Calculations on a surface O atom (bonded to H and 2 Zn; 0.3 Å above the adsorbate-free surface's top heavy atom) beside intact adsorbed PH3 on hydroxylated (0001) surface of wurtzite ZnO with 5.6 bridging OH groups per nm² (coverage 0.92 × 10¹⁴ cm⁻²) with PBEsol ΔSCF on r²SCAN+rVV10 geometries (remark: its lab check passed, but had no case like this; the slab has an unscreened polarization field; the slab's own field lowers the top's lines by roughly 0.2 eV against the substrate's; a bond of the surface opens) yield a core-level O 1s binding energy (from the vacuum level of the adsorbate-free surface, calibrated to one measured line) of 534.54 eV and a core-level O 1s binding-energy shift (relative to the substrate's own line) of 1.01 eV.